First-principles data

* sapphire (Al2O3), O_{i}–Y_{Al} center, charge +1, spin 1/2, about C1 symmetry, nucleus: O with 3 Al at 1.82 to 1.95 Å and 1 Y at 2.08 Å, 2.38 Å from the atom with the most spin: HSE06 ¹⁷O A-tensor eigenvalue of smallest magnitude -1.12 MHz, intermediate-magnitude principal value of the ¹⁷O hyperfine tensor -1.19 MHz, ¹⁷O principal hyperfine coupling constant (largest in magnitude) -15.5 MHz, core contribution to the ¹⁷O Fermi contact term 3.54 MHz
* monoclinic ZrO2, Ta_{Zr}–Mg_{Zr} center, charge 0, spin 1/2, about C1 symmetry, nucleus: O with 3 Zr at 2.06 to 2.22 Å, 2.64 Å from the atom with the most spin: HSE06 (remark: this charge is never the stable one) ¹⁷O A-tensor eigenvalue of smallest magnitude -3.62 MHz, intermediate-magnitude principal value of the ¹⁷O hyperfine tensor -4.05 MHz, ¹⁷O principal hyperfine coupling constant (largest in magnitude) -35.8 MHz, core contribution to the ¹⁷O Fermi contact term 8.91 MHz
* HfO2 (space group #29), point defect Ti_{Hf}, charge +2, spin 1, about C1 symmetry, nucleus: O with 1 Ti at 1.91 Å and 2 Hf at 2.23 to 2.54 Å, 2.78 Å from the atom with the most spin: HSE06 (remark: a lower, rearranged state exists; the electron may be partly the host's own) ¹⁷O A-tensor eigenvalue of smallest magnitude 11.9 MHz, intermediate-magnitude principal value of the ¹⁷O hyperfine tensor 12.6 MHz, ¹⁷O principal hyperfine coupling constant (largest in magnitude) -102 MHz, core contribution to the ¹⁷O Fermi contact term 33.5 MHz